compound & space group & case & theory & remark & result & measured \\
\hline
Ta$_2$O$_5$ in non-crystalline form & - & reaction Ta-O + H2O → Ta-OH + H-O of one molecule with one Ta-O bond, breaking one 1.85 Å bond, chosen for its low saddle-point energy, between an attacked Ta with 5 O ligands and a leaving O linking 2 Ta at an angle of 134° & r2SCAN+rVV10 & a learned potential made the glass; other bonds change too; the attacked bond doesn't fully break; a higher saddle may lie on the way & ΔE$_{ZPE}$ at the TS (vs. free gas + empty glass) -0.01 eV & - \\
Σ5 (210)[001] symmetric tilt grain boundary in CsCl-type NiAl containing interstitial C & - & area per solute atom of 0.73 nm² & PBEsol & not checked against measurements & solute-induced change in the work of separation per solute atom in the Rice-Wang model, lowest-energy site on either fracture surface (negative = embrittling) -0.68 eV & - \\
a-HfO$_2$ with an OH site density of 6.7 sites/nm² & - & reaction O-[C4H12NSi]* + Hf(NEtMe)4 → O-Hf(NEtMe)3* + [C4H12NSi]NEtMe (Hf(NEtMe)4 = tetrakis(ethylmethylamido)hafnium) at a full inhibitor layer of bis(dimethylamino)dimethylsilane (bound by SiMe2(NMe2)2 + H* → SiC4H12N* + C2H7N; 1.7 per nm²), less one molecule per cell,, 1.19 nm² supercell & r2SCAN+rVV10 & not checked against measurements; from a constrained structure, not a true saddle; one patch of a glass that a learned potential made & transition-state energy relative to the separated reactants -0.20 eV & - \\
single Ti atom adsorbed at an A-type, square-microfaceted step of Ni(111) & - & - & r2SCAN+rVV10 & this method missed its lab check on barriers & activation energy for adatom hopping on the upper terrace 0.068 eV; migration barrier along the step bottom, by hopping 0.252 eV; step-edge crossing barrier for a downward hop, referenced to the adatom at the upper edge 0.758 eV; excess energy of the hop-down transition state over the terrace-hop transition state 0.961 eV; step-descent barrier by exchange, from the upper step edge 0.262 eV; Ehrlich-Schwoebel (ES) barrier, exchange mechanism, as descent saddle minus terrace saddle 0.466 eV & - \\
gas-phase DEA reaction WH$_2$Cl$_3$ + e⁻ → WH$_2$Cl$_2$⁻ + Cl & - & - & r2SCAN-D4//ωB97X-D3(BJ) & not checked against measurements; a structure keeps a stray imaginary mode & thermodynamic threshold energy at 0 K 2.02 eV & - \\
a-InGaZnO$_4$ with an OH site density of 6.9 sites/nm² & - & reaction O-[C3H9Si]* + MoO2Cl2 → O-MoO2Cl* + [C3H9Si]Cl at a full inhibitor layer of (dimethylamino)trimethylsilane (bound by SiMe3(NMe2) + H* → SiC3H9* + C2H7N; 3.4 per nm²), less one molecule per cell,, at a gas pressure of 10 Pa, in a 1.16 nm² simulation cell & transition-state theory on HSE06-D3(BJ)//r2SCAN+rVV10 & not checked against measurements; an unconfirmed saddle; one patch of a glass that a learned potential made; other bonds change too; the slab has a lower form; with estimated vibrations & log10 of the site-normalized net reaction rate in s⁻¹ at 250 °C, with competing channels neglected -7.3; log10 of the site-normalized net reaction rate in s⁻¹ at 400 °C, with competing channels neglected -4.9; log10 of the site-normalized net reaction rate in s⁻¹ at 550 °C, with competing channels neglected -3.9 & - \\
hexagonal TaN & P-62m, hexagonal & one H atom captured by the Ta monovacancy, lowest-energy Ta site & RPBE on rescaled r2SCAN geometries & not checked against measurements & log10 of the vacancy concentration per host atom required to trap 50% of the H at 100 °C -17.1; log10 of the vacancy concentration per host atom required to trap 50% of the H at 400 °C -9.8; log10 of the vacancy concentration per host atom required to trap 50% of the H at 800 °C -6.5 & - \\
electron-impact dissociative attachment of SiF$_2$ClBr gas forming SiFClBr and F⁻ & - & - & PBE0-D3(BJ)//ωB97X-D3(BJ) & not checked against measurements & thermodynamic threshold energy at 0 K 3.19 eV & - \\
Si (001) 2x1 (clean surface) & - & reaction SiH3Cl(g) → SiH2Cl* + H* (dissociative adsorption) at facing atoms of two dimer rows (bare Si and bare Si), 2.36 nm² supercell & RPBE//r2SCAN+rVV10 & not checked against measurements & adsorption energy E$_{ads}$ of the reactant (negative = exothermic) 0.18 eV; reaction energy relative to the separated reactants -1.09 eV & - \\
Ru(0001) (clean surface) & - & reaction [C6H6N]* + Ru(C6H6)(chd) → [C6H6N]Ru(C6H6)* + chd (Ru(C6H6)(chd) = (benzene)(1,3-cyclohexadiene)ruthenium) at a full inhibitor layer of aniline (bound by aniline → C6H6N* + ½ H2; 1.9 per nm²), at a gas pressure of 10 Pa, in a 1.57 nm² simulation cell & transition-state theory on optB88-vdW//r2SCAN+rVV10 & not checked against measurements; from a constrained structure, not a true saddle; the true top may be higher; with estimated vibrations & decadic logarithm of the rate coefficient in s⁻¹ for reaction out of the adsorbed state at 250 °C -0.2 & - \\
single gas-phase pair of neutral V and In atoms & - & collision treated classically, repulsive wall only, lowest state found, as a function of relative translational energy & scalar-relativistic PBE0 & not checked against measurements & diffusion cross-section Q⁽¹⁾ at E = 100 eV 4.48 Å²; diffusion cross-section Q⁽¹⁾ at E = 300 eV 2.67 Å²; diffusion cross-section Q⁽¹⁾ at E = 1000 eV 1.41 Å²; diffusion cross-section Q⁽¹⁾ at E = 3000 eV 0.738 Å² & - \\
orthorhombic NiSi (010) surface & Pnma, orthorhombic & axes: 5.2 × 3.4 × 5.6 Å & optB88-vdW//rev-vdW-DF2 & not checked against measurements & vacuum work function 5.01 eV & NiSi (Pnma): work function 4.82 eV \\